Simulation summary

spinel Al2HgS4 / r²SCAN / ρ_calc 4.63 g/cc / E_hull (compound itself excluded from the hull) 19 meV/atom / cohesive energy (E_coh) 3.75 eV/atom; vs experiment: density = 4.68 g/cm³ (spinel, metastable high-pressure phase, X-ray density)
CsNa2O4P (Cmcm) / r²SCAN / ρ_calc 3.49 g/cc / cohesive energy (E_coh) 4.52 eV/atom
CeLa2O5 (R-3m) / r²SCAN / ρ_calc 6.75 g/cc / E_hull (compound itself excluded from the hull) 6 meV/atom / cohesive energy (E_coh) 6.94 eV/atom
N2TeZr2 (P-3m1) / r²SCAN / ρ_calc 6.69 g/cc / E_hull (compound itself excluded from the hull) 5 meV/atom / cohesive energy (E_coh) 6.29 eV/atom / total density of states (TDOS) at E_F 0.11 per eV per atom